vdW-DF-cx gives ordered In$_{0.25}$Ga$_{0.25}$Al$_{0.5}$Sb in Pmm2 (remark: doubtful) an effective mass of electrons of 0.12 m_0. DFT-LDA predicts that BeCd3ZnTe5 in R3m has an effective mass of electrons of 0.07 m_0. DFT-LDA gives ordered Ga$_{0.25}$Sc$_{0.5}$Al$_{0.25}$N in Pmmm (remark: doubtful: the gap is so narrow that the bands may be inverted) an effective mass of electrons of 0.25 m_0. r²SCAN gives YRhTe in F-43m an effective mass of electrons of 0.14 m_0. r²SCAN predicts that Sr2MoWO8 in I-4 (remark: doubtful) has an effective mass of electrons of 3.80 m_0. PBEsol+D3(BJ) predicts that CsSrInI$_{6}$ in P312 has an effective mass of electrons of 0.73 m_0. r²SCAN gives ordered CsBr$_{0.75}$I$_{0.25}$ in Cmmm an effective mass of electrons of 0.38 m_0. DFT-LDA gives AuRhO$_{2}$ in P6$_{3}$/mmc an effective mass of electrons of 0.53 m_0. GGA-PBEsol predicts that ordered LuAl$_{0.5}$Ga$_{0.5}$N$_{2}$ in C2/m (remark: doubtful) has an effective mass of electrons of 0.33 m_0. GGA-PBEsol predicts that Sr$_{2}$CdH$_{6}$ in Fm$\bar{3}$m has an effective mass of electrons of 0.44 m_0. HSE gives MgZn3Te2SSe in Amm2 an effective mass of electrons of 0.16 m_0. r²SCAN predicts that Mo3WO12 in Cm (remark: doubtful) has an effective mass of electrons of 0.47 m_0. HSE predicts that MgZn$_{5}$Se$_{6}$ in Cm has an effective mass of electrons of 0.14 m_0. TASK gives LiAgIn$_{2}$S$_{4}$ in I$\bar{4}$ an effective mass of electrons of 0.31 m_0. WC predicts that LiCaAs in P4/nmm has an effective mass of electrons of 0.20 m_0. r²SCAN predicts that ZnSiN$_{2}$ in R3m has an effective mass of electrons of 0.25 m_0. EV93 gives Na4LiI5 in R-3m an effective mass of electrons of 0.31 m_0. GGA-PBEsol gives Sc4InN5 in Immm an effective mass of electrons of 0.29 m_0. DFT-LDA predicts that MgSnP$_{2}$O$_{8}$ in C2/m has an effective mass of electrons of 0.56 m_0. r²SCAN predicts that LiTiPdGa in F-43m has an effective mass of electrons of 2.39 m_0. GGA-PBEsol predicts that tetragonal RbK4CuO2Se in P4/mmm has an effective mass of electrons of 0.57 m_0. r²SCAN gives Al$_{3}$P$_{2}$N in P$\bar{4}$m2 an effective mass of electrons of 0.36 m_0. WC predicts that K2HgSiS3Se in Cm has an effective mass of electrons of 0.24 m_0. GGA-PBEsol gives RbCu$_{3}$OSe in P3m1 an effective mass of electrons of 0.47 m_0. rVV10 predicts that InSe$_{3}$ in P1 has an effective mass of electrons of 0.27 m_0. GGA-PBEsol predicts that CsBaCO$_{3}$F in P$\bar{6}$m2 has an effective mass of electrons of 0.52 m_0. HISS predicts that ordered Ba$_{0.5}$Sr$_{0.5}$ZrO$_{3}$ in Imm2 has an effective mass of electrons of 0.60 m_0. r²SCAN gives tetragonal Li4OBrI in I4mm (remark: doubtful) an effective mass of electrons of 0.46 m_0. r²SCAN predicts that ordered Sr$_{2}$OI$_{0.5}$Br$_{1.5}$ in Cm has an effective mass of electrons of 0.35 m_0. N12 predicts that CuAl$_{2}$AsS$_{2}$ in I$\bar{4}$m2 has an effective mass of electrons of 0.34 m_0. DFT-LDA predicts that BiGaO3 in R-3 (remark: doubtful: it relaxed to a cell whose proportions differ from the given one's by over 8%) has an effective mass of electrons of 0.99 m_0. r²SCAN predicts that ordered GeS$_{0.6}$Te$_{0.4}$ in C2/m (remark: doubtful: the gap is so narrow that the bands may be inverted) has an effective mass of electrons of 0.17 m_0.